DFT results

crystal  system  theory  remark  result
amorphous HfO₂ surface with OH at an areal density of 6.7 nm⁻²  C atom (bonded to 3 H and N; one of 8 alike) of intact adsorbed Zr(NMe2)4, coverage 0.84 per nm²  r2SCAN+rVV10  one small patch, and a learned potential made the glass; at best metastable, as a reacted form is lower; a bond of the surface opens  shortest C–H bond 1.09 angstrom; length of the longest carbon–hydrogen bond 1.10 angstrom; carbon–nitrogen bond length 1.45 angstrom; Δz above the uppermost heavy atom of the adsorbate-free surface 4.1 angstrom
sinoite (Si₂N₂O)  interstitial hydrogen, charge +1, C1 symmetry, atom: the defect's H, with 1 N as neighbours  r2SCAN  -  on-site IFC along the stiffest principal axis (rest of the lattice fixed) 36.9 eV/Å²; second-largest eigenvalue of the single-atom Hessian (all other atoms frozen) 4.61 eV/Å²; on-site IFC (softest axis, other atoms fixed) 4.45 eV/Å²; ΔZPE (H − D, harmonic approximation) 95 meV
amorphous silicon oxycarbide with 9% C and no H (modelled as Si42C10O64)  one H2 molecule, at one cell's lowest site, centred 3 Å from the nearest atom of the undisturbed glass, closest contacts H to O 2.71 Å and H to O 2.80 Å, at rest  r2SCAN+rVV10  the glass is a bond-switching model  net molecular charge (Bader) 0.01 e; intramolecular bond length 0.746 angstrom; displacement of the most displaced atom of the amorphous host 0.02 angstrom; glass deformation energy E_def 0.00 eV
Si(001)-2×1 surface with a single subsurface Ge atom beneath the reactive site, otherwise clean  reaction SiH2Cl* → SiH2* + Cl* (decomposition of an adsorbed fragment; the group's Cl moves to a surface Si atom that is three or more bonds from its site, and its Si atom bonds to a surface Si atom that is two bonds from its site) at the two atoms of one dimer (Si-SiH2Cl and Si-Cl), 2.36 nm² cell  r2SCAN+rVV10  this method missed its lab check on barriers; a state with two lone dangling bonds may have a lower, spin-polarized form  activation energy Ea 0.61 eV; barrier for the reverse reaction 1.34 eV